Calculated properties

| Compound | Space group | Functional | Remark | Lowest optical phonon frequency at Γ (imaginary shown as negative) [1/cm] |
|---|---|---|---|---|
| Zr2NbCN2 | P-3m1 | PET-OMat-S (machine-learned potential) | - | 128.5 |
| gold thallium bromide (AuTlBr$_{4}$) | #12 | rVV10 | - | 34.94 |
| La6RhCo2 | P-31m | DFT-PBEsol | - | 40.66 |
| intermetallic ZrPdIn$_{2}$ | #123 | DFT-PBEsol | - | 102.3 |
| intermetallic MgPtPd$_{4}$ | #65 | EAM (force field) | - | 92.68 |
| intermetallic Pt$_{3}$Ag$_{2}$ | #166 | EAM (force field) | - | 35.35 |
| intermetallic LaPdAgSn$_{2}$ | #129 | DFT-PBEsol | - | 35.11 |
| intermetallic CrNi$_{5}$ | #189 | SevenNet-l3i5 (machine-learned potential) | - | 148.0 |
| intermetallic Ag$_{7}$Zn$_{2}$Ga$_{2}$ | #44 | PET-OMAD-S (machine-learned potential) | doubtful: it relaxed to a cell whose proportions differ from the given one's by over 8% | 15.83 |
| barium ruthenium oxide (BaRu$_{2}$O$_{8}$) | #12 | MACE-MPA-0 (machine-learned potential) | - | -29.18 |
| intermetallic CoAl$_{3}$ | #194 | BEEF-vdW | - | 116.7 |
| intermetallic IrRh$_{2}$Co$_{4}$ | #12 | MACE-MPA-0 (machine-learned potential) | - | 104.3 |
| Ba2 I1 P1 | #166 | DFT-PBEsol | - | 57.43 |
| intermetallic TiTa$_{2}$Mo$_{6}$ | #162 | PET-MAD-S 1.6 (machine-learned potential) | - | 100.1 |
| P2 Sb1 Sn4 | #166 | SevenNet-0 (machine-learned potential) | - | 42.93 |
| intermetallic Ca$_{4}$Pt$_{3}$ | #166 | DFT-PBEsol | - | 55.90 |
| yttrium nickel selenide (Y$_{2}$Ni$_{2}$Se) | #166 | PET-OMat-S (machine-learned potential) | - | 92.33 |
| hafnium nickel carbide (Hf$_{2}$NiC) | #63 | DFT-PBEsol | - | 63.84 |
| intermetallic BaPt$_{2}$Ga$_{2}$ | #129 | MACE-MPA-0 (machine-learned potential) | - | 37.39 |
| Ba2SrAg | R3m | PET-MAD-S 1.6 (machine-learned potential) | - | 31.96 |
| B1 In2 Sb3 | #119 | DFT-PBEsol | - | 30.37 |
| intermetallic La$_{2}$Au$_{6}$Al | #164 | DFT-PBEsol | - | 43.73 |
| intermetallic TaIr | #141 | DFT-PBEsol | - | 110.6 |
| intermetallic Sc$_{3}$CoAg$_{2}$ | #65 | DFT-PBEsol | - | 52.64 |